DFT results

We ran r2SCAN on BiIrTe (P213) (at 600 K) and found that its lattice thermal conductivity is 5.9 W m⁻¹ K⁻¹, its isotopically pure lattice thermal conductivity is 5.9 W m⁻¹ K⁻¹, its lattice thermal conductivity at a grain size of 100 nm is 3.7 W m⁻¹ K⁻¹, its lattice thermal diffusivity is 3.4 mm²/s, its isochoric heat capacity Cv is 1.74 MJ/(m³ K) and its heat-capacity-weighted anharmonic phonon linewidth as a percentage of frequency is 0.67.

When Li3CeBi2 (P-3m1) is calculated with r2SCAN (remark: without LO-TO splitting), the highest-frequency Γ mode without LO–TO splitting is 352 cm^-1.